Calculated properties

Q: What does r2SCAN on r2SCAN+rVV10 geometries give for reacted Si2Cl6 (split into Cl2Si (on Ir), Cl3Si (on Ir) and Cl (on Ir)) on adsorbate-free Ir(111) (coverage = 0.98/nm2) (remark: other products may be lower)?
A: The work function after adsorption is 5.44 eV.

Q: What does DFT (PBEsol) give for polar orthorhombic (Pca21) Hf0.5Zr0.5O2 with Lu on 12.5% of the cation sites and Ta on 12.5% of the cation sites (stress-free, one quasi-random Hf12Zr12Lu4Ta4O64 cell) (remark: not checked against measurements)?
A: The a-axis lattice parameter is 5.244 angstrom, the lattice constant b is 5.037 angstrom and the c-axis length is 5.063 angstrom.

Q: What does ωB97M-V//ωB97X-D3(BJ) give for the gas-phase dissociative electron attachment e⁻ + AlMe(acac) → AlMe + acac⁻ (acac: acetylacetonato) (remark: not checked against measurements)?
A: The thermochemical threshold at 0 K is 1.14 eV.

Task: estimate the r2SCAN+rVV10 result for the reaction MoCl4* → MoCl3* + Cl* (further dissociation; following MoCl5 → MoCl4* + Cl*; the grafted Mo is bonded to four Mo of the surface) on adsorbate-free Mo(110) (1.12 nm² surface cell) (remark: other bonds change too).
Answer: zero-point energy correction to the reaction energy 0.01 eV

Task: estimate the DFT (PBEsol) result for the Σ99 (557)[1-10] symmetric tilt grain boundary in diamond-cubic C (remark: not checked against measurements; a lower structure may exist).
Answer: grain boundary energy 2.552 J/m²

Task: estimate the RPBE on r2SCAN geometries result for Nb substituting for Al at the (110) antiphase boundary in RhAl (space group #221) (fault vector 1/2[1-11], slid laterally off the ideal configuration) (remark: not checked against measurements).
Answer: segregation energy at the site closest to the fault plane (negative = bound) -0.852 eV

Task: estimate the HSE06-D3(BJ)//r2SCAN+rVV10 result for a full inhibitor layer of phenylphosphonic acid (bound by PhPO3H2 + OH* → PC6H5O3* + H* + H2O) on amorphous HfO2 with 6.7 OH per nm² (1.19 nm² cell, 3.3 molecules per nm²) (remark: r2SCAN+rVV10 missed its lab check on layers' densities and losses; one patch of a glass that a learned potential made; the first product reacted further).
Answer: mean per-molecule reaction energy (ΔE) -1.95 eV and reaction energy of re-inserting the least stable molecule into the layer -1.20 eV

Task: estimate the HSE06-D3//r2SCAN+rVV10 result for ZnEt2 adsorbed on bare GaAs(110) (coverage 0.74 per nm², reacted: split into ZnC2H5 (on As) and C2H5 (on Ga), 1 Zn-C bond opened) (remark: the same calculation in r2SCAN+rVV10 missed its lab check; other products may be lower).
Answer: reactive chemisorption energy, gas-phase reference (negative = exothermic) -1.84 eV

Q: What does r2SCAN-D4/SMD//B3LYP-D4 give for the aqueous oxidation of the Ge-H bond of GeH(GeH3)2-H (a cluster model of germanium) by H2O2 with NH3 (3 further explicit waters, etchant at 1 mol/L, its parts already together, one-step oxidation) (remark: this method missed its lab check; B3LYP-D4 and ωB97M-V disagree, so the saddle may be misplaced; ωB97M-V's barriers for Ge and SiGe are far above those from measured etch rates)?
A: The activation free energy at 25 °C (largest rise from the reactants or any earlier minimum) is 91.6 kJ mol⁻¹ and the decadic logarithm of the Eyring–Polanyi rate per bond in s⁻¹ at 25 °C with the pre-formed etchant complex at 1 mol dm⁻³ is -3.3.

Q: What does RPBE//r2SCAN+rVV10 give for the removal of one surface atom as GeBr4(g) on initially bare Ge(100), with buckled dimers (p(2×2)), after adsorbing 4.7 Br per nm² (1.28 nm² cell) (remark: not checked against measurements; an upper bound)?
A: The lowest-energy removal cost among the sites examined, any ligands taken off the surface is 2.77 eV.

Q: What does rev-vdW-DF2 give for the reaction iPr-dad* → CH3CH(CH3)NCHCNCH(CH3)CH3* + H* on Si-terminated CoSi2(111) (iPr-dad: 1,4-diisopropyl-1,4-diazabutadiene) (remark: this method missed its lab check; the barrier may be too low, as DFT didn't follow the whole path)?
A: The activation energy (E_a) relative to the adsorbed reactant state is 0.59 eV and the saddle-point energy with respect to the gaseous reactant is -1.96 eV.

Q: What does detailed balance with unit sticking on r2SCAN+rVV10//rev-vdW-DF2 give for adsorbed RuOF on Ru(0001) (remark: the same calculation in rev-vdW-DF2 missed its lab check on binding energies; may be bound too weakly, as this method favours another spin)?
A: The log10 k_des (s⁻¹) at 200 °C is -37.9, the log10 k_des (s⁻¹) at 300 °C is -28.3 and the log10 k_des (s⁻¹) at 400 °C is -21.5.